First-principles data

PET-OMat-S (machine-learned potential) run on ZrTi2NbB8 (Cmmm) finished: bulk modulus K = 246 GPa
MACE-MPA-0 (machine-learned potential) run on CoNi2Si3Ge3 (Imm2) finished: Voigt–Reuss–Hill shear modulus = 43.47 GPa, isotropic Young's modulus in the Voigt–Reuss–Hill (VRH) scheme = 118.0 GPa, maximum phonon frequency at Γ (simulation cell) = 307.3 1/cm, mixing energy relative to CoNi2Si6 and CoNi2Ge6 in the Immm structure = 44.08 meV per atom, Hill-averaged Poisson ratio = 0.358, polycrystalline longitudinal elastic wave velocity vl = 5.672 km/s
DFT-PBE run on Ga3AlO6 (R3), In incorporated on the Al sublattice, 1 in 4 finished: a = 5.053 angstrom, lattice parameter c = 13.64 angstrom, doped-site bond distance d_avg, averaged over the 6 nearest neighbours = 2.149 angstrom, relative variation of the volume per atom = 3.079 %
r²SCAN+D3(BJ) run on VBrCl (Cm), neutral Br vacancy, 36-atom cell finished: calculated HOMO-LUMO energy gap ΔEHL = 1.188 eV
DFT-PBEsol run on rock salt InN (110), 6.6 Å film finished: surface energy γ = 1.62 J m⁻²
PBE+D3 run on GeSnO4 (001) (P2_1/c), 5.1 Å film (remark: doubtful: it includes the strain energy of another functional's geometry) finished: surface energy γ = 1.45 J m⁻²
DFT-PBEsol run on baddeleyite TiO2, Nb incorporated on the Ti sublattice, 25% Nb (remark: doubtful: the moment doesn't fit the electron count, so bands are partly filled on this k-mesh) finished: total spin magnetic moment of the cell = 0.707 μB, highest spin moment of any atom = 0.137 μB
MACE-MPA-0 (machine-learned potential) run on Ti2PtNiSi2 (P2_1/m) finished: Voigt–Reuss–Hill shear modulus = 90.73 GPa, isotropic Young's modulus in the Voigt–Reuss–Hill (VRH) scheme = 232.9 GPa
DFT-PBE run on HfNi4As2 (001) (P4_2/mnm), 3.8 Å film finished: mean nearest-neighbor separation = 2.397 angstrom, film thickness measured between the outermost atomic centers = 2.607 angstrom, shortest interatomic contact = 2.361 angstrom
HSE06@PBE run on B2 CsCl (110), 14.4 Å film finished: EA = 0.77 eV
DFT-PBEsol run on SnSSe, Cl incorporated on the S sublattice in a sheet, 8.33% Cl finished: thickness t measured between outermost atomic centres = 3.184 angstrom, doped-site bond distance d_avg, averaged over the 3 nearest neighbours = 2.796 angstrom, relative variation of the area per atom = 0.686 %
DFT-PBEsol run on Hf2SnS6, two-dimensional structure finished: EA = 5.47 eV